Calculations on Ge1 Si4 Sn1 (space group C222₁, #20) with AM05 yield a formation energy of 0.08 eV atom⁻¹.